{"formula": "surface reaction RhH(PF3)_ads → Rh(PF3)_ads + H_ads on single-crystal Rh(111)", "xc": "optB88-vdW//rev-vdW-DF2", "remark": "the same calculation in rev-vdW-DF2 missed its lab check; a ligand is bound by another atom than usual", "activation barrier from the adsorbed reactant [eV]": 0.22}
{"formula": "Si2Cl6 adsorbed on amorphous Si3N4 with 4.3 NH2 and 4.3 NH per nm²", "case": "coverage 0.86 per nm², intact", "xc": "RPBE-D3//r2SCAN+rVV10", "remark": "not checked against measurements; one small patch, and a learned potential made the glass; the surface is metastable, as it has a lower form", "adsorption energy (negative if bound) [eV]": -0.89}
{"formula": "the gas-phase reaction BCl2(OtBu) → BCl(OtBu) + Cl", "xc": "a collision-limit estimate on r2SCAN-D4//PBE0-D3(BJ)", "remark": "not checked against measurements", "log10 of an upper bound on the high-pressure rate constant in s⁻¹ (200 °C)": -35.2, "log10 of an upper bound on the high-pressure rate constant in s⁻¹ (300 °C)": -26.0, "log10 of an upper bound on the high-pressure rate constant in s⁻¹ (400 °C)": -19.6}
{"formula": "Al4Ca intermetallic", "sg": "I4/mmm", "case": "Ca_Al defect, Al(4d) site", "xc": "r2SCAN + dilute-defect thermodynamics", "remark": "not checked against measurements", "effective formation energy at low temperature (stoichiometric crystal) [eV]": 2.77}
{"formula": "amorphous oxide with a metal composition of In:Ga:Zn = 2:1:2", "case": "In atom (bonded to 5 O at 2.03 to 2.25 Å), quenched sample no. 1, free of defects", "xc": "r2SCAN meta-GGA", "remark": "such values missed their lab check, which had only other elements; a learned potential made the glass", "quadrupole coupling C_Q of ¹¹⁵In [MHz]": -238, "field-gradient asymmetry η": 0.57}
{"formula": "the reaction CH3NC* → CH2NC* + H* on Ru(0001)", "xc": "harmonic transition-state theory on rev-vdW-DF2", "remark": "this method missed its lab check on barriers", "log10 of the forward rate constant in s⁻¹ (200 °C)": 6.1, "log10 of the forward rate constant in s⁻¹ (300 °C)": 7.2, "log10 of the forward rate constant in s⁻¹ (400 °C)": 8.0, "log10 of the backward rate constant in s⁻¹ (300 °C, per site at unit coverages)": 6.6}
{"formula": "Mo-substituted orthorhombic Pca2_1 ZrO2 (Mo on 12.5% of cation sites) compensated by vacancies on 6.25% of cation sites", "case": "zero stress, one Zr26Mo4O64 special quasirandom structure (SQS)", "xc": "r2SCAN+rVV10", "effective coordination number of Mo": 4.6, "mean bond length of Mo [Å]": 1.858, "effective coordination number of Zr": 6.4, "mean bond length of Zr [Å]": 2.130, "effective coordination number of O": 2.8, "mean bond length of O [Å]": 2.072}
{"formula": "silicon-I", "case": "Au_Si defect, charge +1, spin 1, about Cs symmetry, nucleus: Si with 4 Si at 2.35 to 2.36 Å, 5.95 Å from the atom with the most spin, mean of 2 alike", "xc": "r2SCAN on HSE06 geometries", "remark": "the ground state is unsure", "net spin on the atom (in its Voronoi cell) [electrons]": 0.030}